Simulation summary

At the PBEsol level, tetragonal Ca₂TiGeP₄ [I4̄, No. 82] shows a ρ$_{calc}$ of 3.005 g cm⁻³, an average distance from each atom to its closest neighbor of 2.471 Å, a length of lattice vector a of 6.791 Å, a c-axis lattice parameter of 7.778 Å and a mean bond length between the P site and its 2 nearest neighbours of 2.337 Å.
According to PBEsol, Co$_6$CuAl [P4/mmm] has a calculated E$_g$ of 0.00 eV.